CsNaPdH<sub>2</sub> (I4mm, no. 107), +0.75% biaxial strain in the (001) plane by r2SCAN+D3(BJ)-ATM (remark: doubtful) → one-third of the trace of the high-frequency dielectric tensor 6.647, mean long-wavelength refractive index 2.578
BaSr<sub>2</sub>V<sub>2</sub>O<sub>8</sub> (R3m, no. 160) by DFT (PBEsol) → one-third of the trace of the high-frequency dielectric tensor 3.954, mean long-wavelength refractive index 1.988, linear birefringence (e-ray index minus o-ray index) 0.022
Mg<sub>4</sub>OTe<sub>3</sub> (R3m, no. 160) by DFT (PBEsol) (remark: doubtful) → one-third of the trace of the high-frequency dielectric tensor 5.838, mean long-wavelength refractive index 2.416
Ga<sub>3</sub>BP<sub>3</sub>Sb (Amm2, no. 38), on the lattice of Al3BP3Sb by AK13 → one-third of the trace of the high-frequency dielectric tensor 9.652, mean long-wavelength refractive index 3.107
ordered Sn<sub>0.75</sub>Ge<sub>0.25</sub>S<sub>2</sub> (P1, no. 1) by DFT (r2SCAN) → one-third of the trace of the high-frequency dielectric tensor 5.257, mean long-wavelength refractive index 2.293
KNa<sub>2</sub>PO<sub>3</sub>S (Cm, no. 8), -1.5% biaxial strain in the (001) plane, other dimensions held by r2SCAN+D3(BJ) → one-third of the trace of the high-frequency dielectric tensor 2.671, mean long-wavelength refractive index 1.634
Hg2SiSe4 (I-4) by DFT (PBEsol) (remark: doubtful) → one-third of the trace of the high-frequency dielectric tensor 10.20, mean long-wavelength refractive index 3.194
BiGaO<sub>3</sub> (Pmc2<sub>1</sub>, no. 26) by DFT (PBEsol) → one-third of the trace of the high-frequency dielectric tensor 5.775, orientation-averaged phonon thermal conductivity at 300 K 3.693 W m⁻¹ K⁻¹, average lattice thermal conductivity of the isotopically pure crystal at 300 K 3.695 W m⁻¹ K⁻¹, mean long-wavelength refractive index 2.403
K2NiF4-type Ba<sub>2</sub>ZrO<sub>4</sub>, -3% biaxial strain in the (001) plane by EV93 → one-third of the trace of the high-frequency dielectric tensor 4.380, mean long-wavelength refractive index 2.093, linear birefringence (e-ray index minus o-ray index) 0.002
monoclinic Ba<sub>2</sub>BiTaO<sub>6</sub> by DFT (r2SCAN) → one-third of the trace of the high-frequency dielectric tensor 5.138, mean long-wavelength refractive index 2.267
Mg<sub>4</sub>TaNbN<sub>6</sub> (C2, no. 5) by AM05 (remark: doubtful) → one-third of the trace of the high-frequency dielectric tensor 9.019, mean long-wavelength refractive index 3.003
La2NbAsO8 (I-4m2) by DFT (PBEsol) → one-third of the trace of the high-frequency dielectric tensor 3.865, mean long-wavelength refractive index 1.966, linear birefringence (e-ray index minus o-ray index) 0.167